Calculated properties

Compound & System & Theory & Remark & Zn 2p3/2 binding energy (referenced to the vacuum level of the adsorbate-free surface, calibrated to one measured line) [eV] \\
\hline
clean a-InGaZnO$_{4}$ slab & surface Zn atom (bonded to 3 O, and to Cl of the adsorbate; 1.7 Å below the adsorbate-free surface's top heavy atom) beside intact adsorbed ZrCl4, at a coverage of 0.86/nm² & r²SCAN ΔSCF on r²SCAN+rVV10 geometries & its lab check passed, but had no case like this; one small patch, and a learned potential made the glass; its calibration, in a metal, may not carry over & 1027.73 \\